DFT results

methylated amorphous SiO2 with 2.8 Si-CH3/nm² and 1.4 OH/nm² (model of SiOCH), bis(ethylcyclopentadienyl)ruthenium adsorbed, 1.45 nm² supercell / rev-vdW-DF2//r²SCAN+rVV10 (remark: not checked against measurements; one patch of a glass that a learned potential made; the slab may have a lower form) / energy of molecular adsorption, with negative values meaning bound -0.77 eV
amorphous Si3N4 with 4.3 NH2 and 4.3 NH per nm², 2,2,6,6-tetramethyl-3,5-heptanedione (enol) adsorbed, 2.33 nm² cell / HSE06-D3(BJ)//r²SCAN+rVV10 (remark: not checked against measurements; one patch of a glass that a learned potential made; the slab has a lower form) / energy of molecular adsorption, with negative values meaning bound -0.88 eV
clean (110) surface of tungsten, TiCl4 adsorbed, 1.13 nm² supercell / r²SCAN+rVV10 / energy of molecular adsorption, with negative values meaning bound -3.78 eV
a-Al2O3 (7.2 OH/nm²), bis(tert-butylimido)bis(dimethylamido)molybdenum adsorbed on a full inhibitor layer of bis(dimethylamino)dimethylsilane (bound by SiMe2(NMe2)2 + H* → SiC4H12N* + C2H7N; 1.8 per nm²), less one molecule per cell,, 1.11 nm² supercell / rev-vdW-DF2//r²SCAN+rVV10 (remark: not checked against measurements; crowded by its periodic images; it binds more strongly between the inhibitors; one patch of a glass that a learned potential made; the slab has a lower form) / energy of molecular adsorption, with negative values meaning bound -1.10 eV
0.25 ML O(hcp)/Ru(0001) in the (2×2) phase, butanethiol adsorbed, 1.01 nm² supercell / RPBE//r²SCAN+rVV10 (remark: not checked against measurements) / energy of molecular adsorption, with negative values meaning bound -0.35 eV